Calculated properties

1. Ti4GeN3 (P63/mmc), partner: Al(111), face: (1 1 0): r2SCAN work of adhesion W<sub>ad</sub> on Al(111) (r2SCAN) 2.11 J m⁻²
2. Sn(110) (I4<sub>1</sub>/amd)/CuGaS<sub>2</sub>(110) (I-42d): r2SCAN+rVV10 with HSE06 band edges (remark: this method failed a lab check: a barrier's change between two metals on one substrate) φ<sub>Bn</sub> 1.19 eV, φ<sub>Bp</sub> 0.994 eV